* Ba-Nb co-doped Pbcn HfO2 (3.12 cat.% Ba, 6.25 cat.% Nb), zero pressure, one Hf29Nb2BaO64 SQS: r2SCAN+rVV10 effective coordination of Nb atoms 5.7, average bond length of Nb 2.009 angstrom, effective coordination of Hf atoms 5.8, average bond length of Hf 2.081 angstrom, effective coordination of Ba atoms 6.7, average bond length of Ba 2.533 angstrom
* perovskite KNbO3, (110) film at 0% biaxial strain, space group R3m: r2SCAN+rVV10 (remark: not checked against measurements; one mode may be slightly unstable) Nb-site ECoN 5.4, greatest distance of any Nb atom from its ideal site 0.18 angstrom, greatest distance of any O atom from its ideal site 0.01 angstrom